Simulation summary

BaAu₂SnSe₃S (P1, No. 1) / mBJ (remark: doubtful) / effective mass of electrons: 0.61 m_0
Sr₃AsClBr₂ (P4/mmm, No. 123), Se_{Br}, substituted fraction x = 1/8 / HSE06 (remark: doubtful: it includes the strain energy of another functional's geometry) / substitution energy E_sub: 1.94 eV
TaWMo2 (Imm2), (010) surface, 4.5 Å film / HSE06 / N(E) within ~0.2 eV of E_F: 0.947 states/eV per atom
MgHf₂C(112̄0) slab (R3m, No. 160), 8.1 Å thick film / r2SCAN / average nearest-neighbor distance ⟨d_NN⟩: 2.389 Å / geometric slab thickness excluding atomic radii: 6.517 Å / minimum interatomic distance: 2.096 Å
Hf₅Co₂Pt (Fmmm, No. 69), Ag_{Pt}, substituted fraction x = 1/4 / HSE06 / substitution energy E_sub: 2.33 eV
CdHg₂Zn₂Se₅(010) slab (Imm2, No. 44), 6.3 Å thick film / LDA / EA: 4.36 eV
CrFeAs (P-62m), W substituting for Cr, 1 in 9 / r2SCAN (remark: not the ground state) / N(E) within ~0.4 eV of E_F: 0.901 states/eV per atom / degree of spin polarisation around E_F: 2.92 % / net spin magnetisation per cell: 33.65 μ_B / largest on-site spin moment: 2.881 μ_B
MnPd₁₀(001) slab (C2/m, No. 12), 17.7 Å thick film / GAM / N(E) within ~0.2 eV of E_F: 1.591 states/eV per atom / degree of spin polarisation around E_F: -16.47 % / largest on-site spin moment: 4.082 μ_B
Ti5Cu3 (P4/mmm), neutral Ti vacancy (site 3 of 3), 32-atom cell / MS-B86bl / N(E) within ~0.4 eV of E_F: 1.067 states/eV per atom
ZrMn₂Pd₉ (P4/mmm, No. 123), Mn_{Pd}⁰ (site 2 of 4), supercell of 24 atoms / PBEsol / N(E) within ~0.4 eV of E_F: 0.540 states/eV per atom / degree of spin polarisation around E_F: 17.40 % / net spin magnetisation per cell: 21.47 μ_B / largest on-site spin moment: 3.994 μ_B
NiBi₂F₈, Va_{F}⁰ (next to 1 Ni) in a sheet, supercell of 33 atoms / r2SCAN / calculated widest gap in the density of states around E_F: 0.973 eV / calculated energy of the lowest unoccupied state relative to the highest occupied state: 0.543 eV
MgZn2SSe2 (Imm2), (010) surface, 10.0 Å film / HSE12 / EA: 3.28 eV
Pt2Au3 (R-3m) / PBEsol / N(E) within ~0.2 eV of E_F: 0.452 states/eV per atom
HoAgTe₂ (P4̄2₁m, No. 113) / HSE06 (remark: doubtful) / calculated E_g: 1.53 eV
elpasolite Rb₂NaCrF₆(110) slab, 5.9 Å thick film / HSE06 / surface energy σ: 0.44 J/m^2
SrAl, (101̄0)-oriented film, thickness ≈ 12 Å, Zn substituted for the outermost Al / HISS+SOC / electron work function: 2.66 eV
AgNCO (P2₁/m, No. 11), Br_{C}, substituted fraction x = 1/8 / r2SCAN / net spin magnetisation per cell: 1 μ_B / largest on-site spin moment: 0.317 μ_B
LiTaCoAl (F-43m) / r2SCAN / lattice parameter a: 5.901 Å / crystallographic density D_x: 8.849 g/cm³ / average nearest-neighbor distance ⟨d_NN⟩: 2.555 Å / minimum interatomic distance: 2.555 Å
GaB₂NAs₂ (P3m1, No. 156), Va_{B}⁰ (next to 1 N), supercell of 54 atoms / HSE06 / calculated energy of the lowest unoccupied state relative to the highest occupied state: 0.000 eV
Mg2RhGa (P63/mmc), Si substituting for Ga, 1 in 8 / LDA / N(E) within ~0.4 eV of E_F: 0.498 states/eV per atom
HfTaGa (Ima2, No. 46) / r2SCAN / atomic volume: 18.0 Å³ per atom
Ag₅Se (P6̄2m, No. 189), Va_{Se}⁰, 36-atom simulation cell, Ag-rich chemical potentials / r2SCAN (remark: doubtful) / E_f: 0.78 eV
SrPd₂Al(101̄0) slab (R3̄m, No. 166), 10.0 Å thick film / r2SCAN+rVV10 / electron work function: 3.38 eV
BaScAuS₃(010) slab (P2₁/m, No. 11), 7.8 Å thick film / HSE06 / EA: 2.93 eV
HfNb2TiO8 (Pm), neutral O vacancy (site 1 of 8), 24-atom cell, from the pure elements / SOGGA (remark: doubtful: it includes the strain energy of another functional's geometry) / E_f: 5.80 eV
ScAgTe2 (P-421m), (001) surface, 18.2 Å film / HISS+SOC / ionization potential: 5.45 eV
MgTiRhPt (P4̄2m, No. 111) / PET-OMAD-S (machine-learned potential) / formation energy from the elements: -0.77 eV/atom
BaPdAg₂ (R3̄m, No. 166) / PBEsol / formation energy from the elements: -0.21 eV/atom
CrIrAl₂ (Fm3̄m, No. 225) / BEEF-vdW / magnetic moment: 0.70 μ_B/atom
YAuSi(112̄0) slab (P6₃mc, No. 186), 10.6 Å thick film / r2SCAN / calculated E_g: 0.00 eV
Mn2CrCGe (I4/mcm), (100) surface, 5.2 Å film / PBEsol (remark: doubtful) / surface energy σ: 2.30 J/m^2
Y4CSeS2 (P2/m) / PBEsol / formation energy from the elements: -1.71 eV/atom